Calculated properties

With DFT (PBE), we obtain for SnSiO4 [C2] a shortest distance from Sn to its first shell of neighbours of 1.951 Å and a longest distance from Sn to its first shell of neighbours of 1.979 Å. With GW (G₀W₀@LDA), we obtain for tetragonal PbTiO3 [P4mm, No. 99] a calculated band gap of 3.52 eV. Calculations on Ga2NAs [P3m1] (+0.5% biaxial strain in the (10-10) plane) with PET-OMAD-S (machine-learned potential) yield a volume of 16.7 Å³/atom. With PBE0, we obtain for In6P3As2Sb [P3m1, No. 156] (under biaxial strain of -1.5% in the (0001) plane) a calculated band gap of 0.46 eV. With DFT (PBE), we obtain for SnHfSe4 [Cmmm] a density of states within about 0.2 eV of the Fermi level of 0.209 states/eV per atom. With r2SCAN+rVV10, we obtain for IrTe2 [P-3m1] (+3% biaxial strain in the (0001) plane) a density of states within about 0.2 eV of the Fermi level of 0.570 states/eV per atom and a mean Fermi velocity of 5.917 10⁵ m/s. With DFT (PBE), we obtain for α-Si3N4 [P31c] (-0.5% biaxial strain in the (0001) plane) an electron effective mass of 0.71 m_e. Experiment gives Si3N4 (amorphous) an electron mass of 0.5 m_e (film, approximate value). Calculations on cubic La2O3 [Ia-3, No. 206] with r2SCAN meta-GGA (remark: doubtful: it includes the strain energy of another functional's geometry) yield a formation energy of -3.76 eV/atom. Measurements on La2O3 (A-type, P-3m1) find a formation enthalpy of -1793.7 kJ/mol (298 K).